Calculations on Ca3Cu8Ga in R3m, No. 160 with r2SCAN meta-GGA yield a 3d-projected electron count per Cu site in the occupied bands of 9.8, a Cu 3d-band center vs. EF (occupied states) of -3.16 eV, a 4s-projected electron count per Ga site in the occupied bands of 1.6, a Ga 4s-band center vs. EF (occupied states) of -5.98 eV, a 4p-projected electron count per Ga site in the occupied bands of 3.0 and a Ga 4p-band center vs. EF (occupied states) of -2.48 eV. Calculations on ScMg3Cu8 in R3m, No. 160 with r2SCAN meta-GGA yield a L* (CIELAB colour) of 86, a CIELAB a* of 1, a CIELAB yellow-blue coordinate b* of 8 and a colour coordinate C* (CIELAB) of 8. Calculations on CsRbAgBi in Ama2 with r²SCAN shifted to the HSE06 gap with spin–orbit coupling yield a static refractive index n(0) of 2.79, a high-frequency relative permittivity of 7.81, a refractive index at a wavelength of 589 nm of 3.63, a Δn(λ → ∞) of 0.499, a 589 nm birefringence of 1.398 and a lowest photon energy with direct absorption coefficient α_dir ≥ 1 μm⁻¹ of 1.54 eV. With r2SCAN meta-GGA, we obtain for PdRuO4 in Cmmm, No. 65 a maximum local spin magnetic moment μ_spin within a sphere of 0.98 Bohr magnetons. With r2SCAN meta-GGA, we obtain for Mn3Fe in Immm, No. 71 an unscreened plasma energy of the conduction electrons of 2.99 eV, a smallest eigenvalue of the unscreened plasma frequency tensor of 2.54 eV, a lowest volume plasmon energy Ep of 13.67 eV, a plasmonic quality factor −ε1/ε2 at 633 nm of 0.03, a solar absorptivity of the opaque material of 39 % and a T_vis of a 10 nm film of 15 %. With HSE06 hybrid DFT, we obtain for PbMn4S8 in R-3m, No. 166 a calculated bandgap energy of 0.0 eV. Calculations on Sc9Mg5Ni4 in P4/mmm with r2SCAN meta-GGA yield an unscreened plasma energy of the conduction electrons of 2.41 eV, a smallest eigenvalue of the unscreened plasma frequency tensor of 1.95 eV, a lowest volume plasmon energy Ep of 12.63 eV, a plasmonic quality factor −ε1/ε2 at 633 nm of 0.06, a solar absorptivity of the opaque material of 41 % and a T_vis of a 10 nm film of 29 %. Calculations on Nb6MnSn in Pm-3 with r²SCAN with spin–orbit coupling yield a spin contribution to the magnetization of 0.09 T. With r²SCAN+rVV10, we obtain for C15H14O2 in P-1, No. 2 a dE_g/dP of -65.5 meV/GPa, a calculated dE_g/d ln V of 0.75 eV, a calculated volume deformation potential of the minimum direct band gap of 0.75 eV and a hydrostatic bulk modulus of 11.4 GPa. Calculations on Cs2Pd2ThTe4 in C2/m, No. 12 with r²SCAN+rVV10 yield a reflectance at 450 nm of 34 %, a reflectance at 550 nm of 32 %, a reflectance at 633 nm of 28 % and a reflectance at 650 nm of 27 %. With r²SCAN+rVV10, we obtain for C15H12S4 in P2_12_12, No. 18 an elastic constant C11 of 24.7 GPa, an elastic constant C12 of 5.6 GPa, an elastic constant C13 of 8.7 GPa, an elastic constant C22 of 19.2 GPa, an elastic constant C23 of 10.9 GPa and an elastic constant C33 of 13.4 GPa. With r²SCAN+rVV10 shifted to the HSE06 gap, we obtain for Na2ScInBr6 in R3, No. 146 a lowest photon energy with direct absorption coefficient α_dir ≥ 1 μm⁻¹ of 3.35 eV, a calculated energy difference ΔE (absorption onset minus band gap) of 0.11 eV, a lowest photon energy with direct absorption coefficient α_dir ≥ 10 μm⁻¹ of 3.36 eV, a direct contribution to the absorption coefficient at 589 nm of 0.00 per μm and an ideal solar cell efficiency for a 0.5 μm thick absorber with direct absorption only of 1.8 %. With r²SCAN with spin–orbit coupling, we obtain for C10H8CdN2O4S in P-42_1m, No. 113 a valence-band spin splitting of 0.00 meV and a conduction-band spin splitting of 0.00 meV. With GW (G0W0 from r²SCAN), we obtain for CuPt-ordered Ga0.5Al0.5As a calculated lowest direct bandgap of 1.92 eV, a spectral weight of the quasiparticle peak at the VBM of 0.78, a renormalisation factor Z at the conduction-band minimum of 0.79, a calculated band gap in the presence of spin-orbit coupling of 1.82 eV and a calculated direct band gap with SOC of 1.82 eV. Calculations on Sc6Pd5Ag in Immm, No. 71 with r2SCAN meta-GGA yield an elastic constant C11 of 168 GPa, an elastic constant C12 of 94.9 GPa, an elastic constant C13 of 83.5 GPa, an elastic constant C22 of 156 GPa, an elastic constant C23 of 95.5 GPa and an elastic constant C33 of 169 GPa. Calculations on Cs2Ti5O11 in C2/m, No. 12 with r2SCAN meta-GGA yield a 5p-projected electron count per Cs site in the occupied bands of 5.9, a Cs 5p-band center vs. VBM (occupied states) of -6.35 eV, a 3d-projected electron count per Ti site in the occupied bands of 2.0, a Ti 3d-band center vs. VBM (occupied states) of -2.68 eV, a 2p-projected electron count per O site in the occupied bands of 4.9 and an O 2p-band center vs. VBM (occupied states) of -1.94 eV. With r2SCAN meta-GGA, we obtain for Sc3P2Te in P63/mmc a heat of formation of -1.7 eV/atom. With r²SCAN+rVV10 shifted to the HSE06 gap, we obtain for Tl3Pr2TmTe6 in C2/m, No. 12 a nb(589 nm) of 3.60, a principal index of refraction at λ = 589 nm with vibration direction 28° from c of 3.60 and a real part of the refractive index at 589 nm with the electric field 46° off the a axis of 3.62. With r2SCAN meta-GGA, we obtain for Y2Pt4GaAl in P-3m1, No. 164 an EFG tensor eigenvalue Vzz for Y of -4.62 ×10²¹ V/m², an Y-site field-gradient asymmetry parameter of 0.00, an EFG tensor eigenvalue Vzz for Ga of 8.09 ×10²¹ V/m², a Ga-site field-gradient asymmetry parameter of 0.00, a Ga NQCC (absolute value) of 33.4 MHz and a highest ν_NQR(Ga) of 16.7 MHz. Calculations on La2NiN in Cmcm, No. 63 with r2SCAN meta-GGA yield a lanthanum 5d density of states at the Fermi energy per eV per lanthanum atom of 0.56, a lanthanum 4f density of states at the Fermi energy per eV per lanthanum atom of 0.065, a nickel 3d density of states at the Fermi energy per eV per nickel atom of 0.36 and a nitrogen 2p density of states at the Fermi energy per eV per nitrogen atom of 0.065. Calculations on MgTiPt4Zn2 in P4/mmm, No. 123 with r2SCAN meta-GGA yield a cell volume per atom of 15 Å³/atom. With r2SCAN meta-GGA, we obtain for Y2Co3Al in P6_3/mmc, No. 194 an absorption cross section per particle volume (C_abs/V) for a small sphere immersed in water, 400 to 700 nm of 15 μm²/μm³ and an absorption cross section per particle volume (C_abs/V) for a small sphere immersed in water, 700 to 1350 nm of 4.5 μm²/μm³. With r2SCAN meta-GGA, we obtain for Y3BiO7 in P-1, No. 2 a ⟨q_Bader⟩(Y) of 2.26 e, a ⟨q_Bader⟩(Bi) of 2.61 e and a ⟨q_Bader⟩(O) of -1.34 e. With r²SCAN+rVV10, we obtain for Mn2SnSe4 in Pnma, No. 62 a Se 4p-band center vs. VBM (occupied states) of -3.15 eV. With GW (G0W0 from r²SCAN), we obtain for Ba2SiO4 in P2_1/m, No. 11 a calculated lowest direct bandgap of 7.11 eV, a spectral weight of the quasiparticle peak at the VBM of 0.78, a renormalisation factor Z at the conduction-band minimum of 0.86, a calculated band gap in the presence of spin-orbit coupling of 7.08 eV and a calculated direct band gap with SOC of 7.11 eV. Calculations on Hf4GaC2S in P-6m2, No. 187 with r2SCAN meta-GGA yield an unscreened plasma frequency of 3.38 eV, a root-mean-square Fermi velocity of 6.01 ×10⁵ m/s, a bulk resistivity × electron mean free path of 26.2 ×10⁻¹⁶ Ω m², a minimum unscreened plasma frequency of 2.17 eV, a highest plasma frequency ωp in any direction of 3.85 eV and an electrical resistivity times electron mean free path (ρ·λ) for transport along the best axis of 20.6 ×10⁻¹⁶ Ω m². With r²SCAN+rVV10, we obtain for AgMnTe2 in P2_1/m, No. 11 a magnetic polarization J of 0.45 T and a spin polarization at the Fermi level of 98 %. With r2SCAN meta-GGA, we obtain for CrFeCoGe in Imm2 a dNN(Cr–Fe) of 2.44 Å, a dNN(Fe–Ge) of 2.46 Å and a dNN(Co–Ge) of 2.47 Å. With r2SCAN meta-GGA, we obtain for EuPdIn in Pnma a density of states at the Fermi level of 0.80 per eV per atom. With r2SCAN meta-GGA, we obtain for Ba4Ce3O10 in I4/mmm, No. 139 an E_hull of 36 meV atom⁻¹, a crystal binding energy relative to isolated atoms of 6.17 eV/atom and a calculated density of 6.09 g/cm3. Calculations on Hf4NiPt in I422 with r2SCAN meta-GGA yield a mean atoms-in-molecules (AIM) basin volume for Hf of 17.8 Å3, a mean atoms-in-molecules (AIM) basin volume for Ni of 17.2 Å3 and a mean atoms-in-molecules (AIM) basin volume for Pt of 24.0 Å3. With r2SCAN meta-GGA, we obtain for Y3Fe2 in P4/mbm, No. 127 a m(Fe) of 2.64 Bohr magnetons.